Compound	Symmetry	Functional	E_form [eV per atom]
Sm₂ZrN₂S₂	#166	r2SCAN+rVV10	-1.6